First-principles data

Q: What does PBEsol give for Cd5HgS3Se3 [Cm]?
A: The formation energy is -0.51 eV/atom.

Q: What does revPBE+D3(BJ) give for ordered In0.5Ga0.5Sb0.5As0.5 [Cm]?
A: The formation energy is -0.08 eV/atom.

Task: estimate the LDA result for Pd3Ni3GeSi2 [Pm] (remark: doubtful: it includes the strain energy of another functional's geometry).
Answer: formation energy -0.59 eV/atom

Task: estimate the PET-OMat-S (machine-learned potential) result for GaBNP [P3m1].
Answer: formation energy -0.42 eV/atom

Task: estimate the PBEsol result for CsZnF3 [Pm-3m].
Answer: formation energy -2.50 eV/atom

Task: estimate the PBE result for Li3Al2Bi2 [C2/m].
Answer: formation energy -0.20 eV/atom

Task: estimate the rSCAN result for Hf3WCN3 [P4mm] (remark: doubtful: it includes the strain energy of another functional's geometry).
Answer: formation energy -1.34 eV/atom

Task: estimate the r2SCAN+rVV10 result for Cd3SSeTe [Cc] (remark: doubtful: it includes the strain energy of another functional's geometry).
Answer: formation energy -0.66 eV/atom

Task: estimate the PET-OMAD-S (machine-learned potential) result for YScAlN3 [Cm].
Answer: formation energy -1.62 eV/atom

Q: What does LDA give for ordered Mg0.5Zn0.5O [P3m1] (remark: doubtful: it includes the strain energy of another functional's geometry)?
A: The formation energy is -2.36 eV/atom.

Q: What does PBEsol give for TeCr3O8 [Pm] (remark: doubtful: it includes the strain energy of another functional's geometry)?
A: The formation energy is -1.63 eV/atom.

Q: What does LDA give for Sn2BiNbO6 [Pmm2] (remark: doubtful: it includes the strain energy of another functional's geometry)?
A: The formation energy is -1.88 eV/atom.

Task: estimate the PBE result for AgZnN [P63/mmc].
Answer: formation energy 0.53 eV/atom

Q: What does r2SCAN give for IrCo4Al7 [Pmmm] (remark: doubtful: it includes the strain energy of another functional's geometry)?
A: The formation energy is -0.29 eV/atom.

Task: estimate the PW91 result for Ba2Pd4PSi3 [P4mm] (remark: doubtful: it includes the strain energy of another functional's geometry).
Answer: formation energy -0.72 eV/atom

Q: What does PBE give for rutile-type RuO2 (remark: doubtful: it includes the strain energy of another functional's geometry)?
A: The formation energy is -1.02 eV/atom.
Measurements on it find a formation enthalpy of -72.8 kcal/mol (298 K).

Q: What does rev-vdW-DF2 give for GeBiSb3Te7 [P3m1]?
A: The formation energy is -0.14 eV/atom.

Q: What does LDA give for LiTi3O6 [P-3m1] (remark: doubtful: it includes the strain energy of another functional's geometry)?
A: The formation energy is -3.21 eV/atom.

Q: What does PET-OMAD-S+D3(BJ) (machine-learned potential) give for BaCl2 [P-3m1]?
A: The formation energy is -2.58 eV/atom.
In experiments on BaCl2 (Pnma), the formation enthalpy is -205.6 kcal/mol (298 K).

Task: estimate the PET-OMat-S (machine-learned potential) result for HfGe4SiN8 [C2/m].
Answer: formation energy -0.33 eV/atom

Q: What does PBEsol give for CrMnO4 [Cmmm]?
A: The formation energy is -1.87 eV/atom.

Q: What does SevenNet-0 (machine-learned potential) give for ZnPbAl [P4mm]?
A: The formation energy is 0.15 eV/atom.

Task: estimate the PET-OMat-S (machine-learned potential) result for NbPt2Se6 [C2/m] (remark: doubtful: it includes the strain energy of another functional's geometry).
Answer: formation energy -0.41 eV/atom

Q: What does PBE+U give for Li2Mn3O6 [P-1]?
A: The formation energy is -2.08 eV/atom.